First-principles data

Formula & Symmetry & System & Theory & Binding energy of one added He atom [eV] & Volume that one added He atom takes up [Å³] & Change of the cell's net moment with one He atom added [μB] \\
\hline
low quartz (SiO$_{2}$) & - & helium in an interstitial position (He$_{\mathrm{i}}$) & GGA-PBEsol & -0.39 & 7.6 & 0.00 \\
Sc$_{2}$Ni$_{9}$Ir & P-6m2, No. 187 & helium in an interstitial position (He$_{\mathrm{i}}$) & r²SCAN & -1.61 & 3.7 & 0.12 \\